DFT results

C10H14N2O3 (#2)
functional: HSE06
calculated minimum direct band gap: 2.88 eV
calculated E_g^SOC: 2.88 eV

Cs2UBr5F (#8)
functional: HSE06
calculated minimum direct band gap: 3.33 eV

C16H8F6 (#15)
functional: HSE06
calculated minimum direct band gap: 4.06 eV
calculated E_g^SOC: 4.06 eV

C16H22F4I2N2 (#2)
functional: r2SCAN+rVV10
calculated minimum direct band gap: 3.89 eV
calculated E_g^SOC: 3.83 eV